Computed values

- RbZn5 [P6/mmm]: GGA-PBEsol (remark: without LO-TO splitting) top optical phonon 194 cm⁻¹
- C1 Hf2 N2 Ti1 [I4mm, no. 107]: GGA-PBEsol elastic constant C33 574.4 GPa, elastic constant C44 168.1 GPa, Drude plasma energy (mean over directions) 6.015 eV, Drude plasma energy (in the basal plane) 6.443 eV, Drude plasma energy (along c) 5.052 eV, resistivity times mean free path, ρλ (mean over directions) 9.676 10⁻¹⁶ Ω m²